Compound  Space group  Method  Remark  Result
AgO2Sr  C2/m  rSCAN  doubtful  direction-averaged hole mass mh (harmonic mean) 0.788 m0
Ag4Al2Mg  R-3m  PET-OMat-S (machine-learned potential)  -  bulk modulus B0 72 GPa